DFT results

| Formula | Space group | Method | Resistivity times mean free path [10⁻¹⁶ Ω m²] | Resistivity times mean free path, along the best axis [10⁻¹⁶ Ω m²] | Resistivity times mean free path, along the worst axis [10⁻¹⁶ Ω m²] | Spin polarisation of the current, negative for the minority spin [%] |
|---|---|---|---|---|---|---|
| Sc4Se3S2 | C2/m, no. 12 | r2SCAN+rVV10 | 22.2 | 20.4 | 25.4 | 0.00 |
| TaGa2 | Pnma, no. 62 | r2SCAN | 23.3 | 21.5 | 27.9 | 0.00 |
| Sc5SbSe4 | Immm, no. 71 | r2SCAN | 13.6 | 11.2 | 17.4 | 0.00 |
| LiCu6 | R-3, no. 148 | r2SCAN | 8.4 | 8.4 | 8.5 | 0.00 |